First-principles data

HSE gives a Ga vacancy near the interface of Al2SiO5 on GaN(0001) (4.1 Å into the GaN from interface 2, the N face, (000-1), of GaN against Al2SiO5, at a site bonded to 4 N) (remark: one site in one model; a nearby site is lower; a lower state of another sort isn't counted; this method missed its lab check) a thermodynamic charge-state transition energy (-2/-3) from the valence band top of GaN of 2.29 eV, a trap level (-2/-3) below EC of GaN of 0.92 eV, a defect level (-2/-3) above EV of a-Al2SiO5 of 3.24 eV and an E_CBM(a-Al2SiO5) − ε(-2/-3) of 2.48 eV.

HISS gives an N vacancy near the interface of Si3N4 on GaN(1-100) (1.3 Å into the amorphous Si3N4 from interface 2, at a site bonded to 3 Si) (remark: one site in one model; one charge is only metastable; not converged with the cell's size; the same calculation in HSE06 missed its lab check) a thermodynamic charge-state transition energy (+1/0) from the valence band top of GaN of 4.64 eV and a thermodynamic charge-state transition energy (+1/-1) from the valence band top of GaN of 4.33 eV.

r²SCAN gives a near-interface H interstitial at SiO2 on GaN(1-100) (4.6 Å into the amorphous SiO2 from interface 1, bonded to 1 O at charge +1, bonded to 1 Si at charge -1) (remark: one site in one model; a metastable level in HSE06; its depth differs with its charge; the same calculation in HSE06 missed its lab check) a thermodynamic charge-state transition energy (0/-1) from the valence band top of GaN of 2.03 eV.